Task: estimate the r2SCAN result for the (111) face of Rb$_2$MnI$_6$ (Fm$\bar{3}$m, No. 225) (slab thickness = 6.4 Å).
Answer: net spin moment 0.33 Bohr magnetons per atom

Task: estimate the HSE06 result for a (100) thin film of ScZr$_2$Co (~9 Å thick, indexed on the ordered crystal's axes, outermost Co replaced by Ir).
Answer: net spin moment 0.03 Bohr magnetons per atom